Calculated properties

Crystal, Space group, Case, Theory, Remark, Result
Heusler Cu2TiAl, -, "(111) slab, top layer Ti, then Cu", r2SCAN, -, vacuum work function 3.21 eV
Y6P2Se3S, C2/m, "(001) surface, ending in half a plane of S over Y", r2SCAN, -, change in distance of the outermost S atoms from the slab midplane on relaxation -0.06 Å
Rb3Sc2Cl9, R-3c, "(10-11) slab, top layer Cl (out of RbCl3), then RbCl2 (out of RbCl3), Sc, Cl, RbCl, Cl, Sc, RbCl3, RbCl3 and Sc, from the bulk band edges", HSE06, -, electron affinity χ 3.05 eV
B2 FeCo, Pm-3m, dilute Cu solute, r2SCAN, it replaces Fe; with a chemical potential of -0.43 eV for the replaced atom, ΔH_sol (elemental solute reference) 0.40 eV